First-principles data

Au6In3Pb [P-3m1, trigonal] was studied in r2SCAN+rVV10, where its theoretical band gap equals 0.00 eV.